Calculated properties

dissociative electron attachment to gas-phase GaH$_{3}$(py) yielding GaH$_{3}$⁻ and pyridine, py: pyridine / ωB97M-V//ωB97X-D3(BJ) (remark: not checked against measurements) / E$_{th}$ (thermochemical, 0 K): 0.67 eV
gas-phase ion-pair formation e⁻ + GaMe2Br → GaMe2⁺ + Br⁻ + e⁻ / B2GP-PLYP-D3(BJ)//ωB97X-D3(BJ) (remark: not checked against measurements) / E$_{th}$ (thermochemical, 0 K): 6.77 eV
the gas-phase ion-pair formation e⁻ + CMe → C⁻ + CH3⁺ + e⁻ / CCSD(T)//ωB97X-D3(BJ) (remark: not checked against measurements) / E$_{th}$ (thermochemical, 0 K): 12.18 eV
the gas-phase dissociative electron attachment e⁻ + SnMe3(GeH3) → SnMe2(GeH3) + CH3⁻ / B2GP-PLYP-D3(BJ)//ωB97X-D3(BJ) (remark: not checked against measurements) / E$_{th}$ (thermochemical, 0 K): 2.90 eV
process InO(g) + e⁻ → In(g) + O⁺(g) + 2e⁻ / ωB97M-V//ωB97X-D3(BJ) (remark: not checked against measurements; unsure, as CCSD(T) disagrees) / E$_{th}$ (thermochemical, 0 K): 17.14 eV
gas-phase dissociative ionization e⁻ + SiMe(OSiH3) → Si(OSiH3) + CH3⁺ + 2 e⁻ / B2GP-PLYP-D3(BJ)//ωB97X-D3(BJ) (remark: not checked against measurements) / E$_{th}$ (thermochemical, 0 K): 12.84 eV
gas-phase ion-pair formation e⁻ + furan → C4H3O⁺ (SMILES [c]1ccoc1) + H⁻ + e⁻ / r2SCAN-D4//ωB97X-D3(BJ) (remark: not checked against measurements) / E$_{th}$ (thermochemical, 0 K): 12.98 eV
gas-phase dissociative electron attachment e⁻ + NiCl2(NHMe2) → NiCl2⁻ + HNMe2 / PBE0-D3(BJ)//ωB97X-D3(BJ) (remark: not checked against measurements) / E$_{th}$ (thermochemical, 0 K): -1.41 eV